[r2SCAN ΔSCF on r2SCAN+rVV10 geometries] O-covered Ir(111) (0.25 ML, fcc sites, 2×2), surface Ir atom (bonded to H and 9 Ir; 1.2 Å below the adsorbate-free surface's top heavy atom; one of 2 alike) beside reacted GeH4 (split into GeH2 (on Ir) and 2 × H (on Ir)), coverage 0.98 per nm² (remark: its lab check passed, but had no case like this; other products may be lower): Ir 4f7/2 core-level binding energy relative to EF (calibrated against one experimental peak) = 60.41 eV, Ir 4f7/2 relative binding energy (substrate line set to zero) = -0.40 eV, initial-state contribution to the Ir 4f7/2 core-level shift relative to the substrate peak = -0.59 eV, relaxation contribution to the Ir 4f7/2 chemical shift with respect to the substrate peak = 0.19 eV